Computed values

Crystal	Symmetry	System	Functional	Remark	Result
rutile SnO₂	-	cobalt at the tin position, Δμ_i = 0 for all elements, relative to the elemental phases	HSE06	a hybrid suits this metal reservoir poorly; not checked against measurements	energy of defect formation with the Fermi level at the gap centre 3.20 eV; favored charge state for the Fermi level at the gap center -1 e; E_f(q = +3, E_F = E_VBM) 3.08 eV; E_f(q = 0, E_F = E_VBM) 3.57 eV; E_f(q = -1, E_F = E_VBM) 4.63 eV; E_f(q = -2, E_F = E_VBM) 7.47 eV
cubic perovskite SrTiO₃	-	molybdenum in an interstitial position, Δμ_i = 0 for all elements, relative to the elemental phases	rev-vdW-DF2 with HSE06 band edges	a lower state may be missing; an unsure finite-size correction; not checked against measurements	energy of defect formation with the Fermi level at the gap centre 1.58 eV; favored charge state for the Fermi level at the gap center 6 e
ordered PbZr₀.₅Ti₀.₅O₃	R3m	hafnium at the lead position, Wyckoff 3a site with 9 O neighbours, mean distance 2.77 Å, chemical potentials set to the elemental phases	HSE06	a lower state may be missing; a hybrid suits this metal reservoir poorly; not checked against measurements	energy of defect formation with the Fermi level at the gap centre -4.80 eV; favored charge state for the Fermi level at the gap center 2 e; E_f(q = +2, E_F = E_VBM) -8.73 eV; E_f(q = +1, E_F = E_VBM) -5.68 eV
wurtzite GaN	-	arsenic at the nitrogen position, Δμ_i = 0 for all elements, relative to the elemental phases	rev-vdW-DF2 with HSE06 band edges	not converged with the cell's size; not checked against measurements	energy of defect formation with the Fermi level at the gap centre 3.77 eV; favored charge state for the Fermi level at the gap center 0.00 e
ordered Sc₀.₁₂₅Al₀.₈₇₅N	Cm	zinc at the scandium position, ordered compound, μ_i set to the pure elements	rev-vdW-DF2 with HSE06 band edges	not checked against measurements	energy of defect formation with the Fermi level at the gap centre 3.20 eV; favored charge state for the Fermi level at the gap center -1 e
1T-HfS₂	P-3m1	phosphorus in an interstitial position, Δμ_i = 0 for all elements, relative to the elemental phases	HSE06	a lower state may be missing; the guest may have taken a host atom's site; not checked against measurements	energy of defect formation with the Fermi level at the gap centre 1.21 eV; favored charge state for the Fermi level at the gap center 3 e; E_f(q = +3, E_F = E_VBM) -1.55 eV
zinc-blende GaAs	F-43m	Ba on Ga's site, with the pure elements as reservoirs	HSE06	not checked against measurements	energy of defect formation with the Fermi level at the gap centre 1.89 eV; favored charge state for the Fermi level at the gap center -1 e; E_f(q = 0, E_F = E_VBM) 1.96 eV; E_f(q = -1, E_F = E_VBM) 2.57 eV
MgAl2O4 spinel	Fd-3m	Li on Mg's site, with the pure elements as reservoirs	r2SCAN with HSE06 band edges	not checked against measurements	energy of defect formation with the Fermi level at the gap centre 1.91 eV; favored charge state for the Fermi level at the gap center -1 e
CuAu-ordered Ga₀.₅Al₀.₅As	-	iron at the gallium position, ordered compound, μ_i set to the pure elements	HSE06	a hybrid suits this metal reservoir poorly; not checked against measurements	energy of defect formation with the Fermi level at the gap centre 0.97 eV; favored charge state for the Fermi level at the gap center -1 e; E_f(q = 0, E_F = E_VBM) 1.33 eV; E_f(q = -1, E_F = E_VBM) 1.89 eV
rhombohedral Sb₂Te₃	-	ruthenium at the antimony position, Δμ_i = 0 for all elements, relative to the elemental phases	r2SCAN+rVV10 with HSE06 band edges	an unsure finite-size correction; not checked against measurements	energy of defect formation with the Fermi level at the gap centre 0.36 eV; favored charge state for the Fermi level at the gap center -1 e
ordered Hf₀.₅Zr₀.₅O₂	P-1	boron at the hafnium position, ordered compound, μ_i set to the pure elements	rev-vdW-DF2 with HSE06 band edges	not checked against measurements	energy of defect formation with the Fermi level at the gap centre 5.36 eV; favored charge state for the Fermi level at the gap center -1 e
cubic CdS	F-43m	silicon at the sulfur position, Δμ_i = 0 for all elements, relative to the elemental phases	rev-vdW-DF2 with HSE06 band edges	not checked against measurements	energy of defect formation with the Fermi level at the gap centre 3.78 eV; favored charge state for the Fermi level at the gap center 2 e
N2 O1 Si2	Cmc2₁	gadolinium at the silicon position, Δμ_i = 0 for all elements, relative to the elemental phases	HSE06	the guest's 4f shell is frozen; not checked against measurements	energy of defect formation with the Fermi level at the gap centre 1.87 eV; favored charge state for the Fermi level at the gap center -1 e; E_f(q = +3, E_F = E_VBM) 1.92 eV; E_f(q = 0, E_F = E_VBM) 4.10 eV; E_f(q = -1, E_F = E_VBM) 5.17 eV
wurtzite AlN	-	tin at the aluminum position, Δμ_i = 0 for all elements, relative to the elemental phases	rev-vdW-DF2 with HSE06 band edges	not checked against measurements	energy of defect formation with the Fermi level at the gap centre 4.30 eV; favored charge state for the Fermi level at the gap center 1 e
monoclinic HfO2	P21/c	interstitial Si, with the pure elements as reservoirs	rev-vdW-DF2 with HSE06 band edges	a lower state may be missing; an unsure finite-size correction; not checked against measurements	energy of defect formation with the Fermi level at the gap centre 1.66 eV; favored charge state for the Fermi level at the gap center 4 e
diamond cubic Si	Fd-3m	La on Si's site, with the pure elements as reservoirs	HSE06	not converged with the cell's size; a hybrid suits this metal reservoir poorly; not checked against measurements	energy of defect formation with the Fermi level at the gap centre 2.61 eV; favored charge state for the Fermi level at the gap center 0.00 e; E_f(q = +1, E_F = E_VBM) 2.05 eV; E_f(q = 0, E_F = E_VBM) 2.61 eV